Computed values

Mg3Ga2N4 (space group P-3m1) by r2SCAN, of the electrons alone, at long wavelengths → refractive index 2.374, double refraction 0.027
BaHgO2 (space group P21212) by PBEsol, of the electrons alone → refractive index 2.101, double refraction 0.208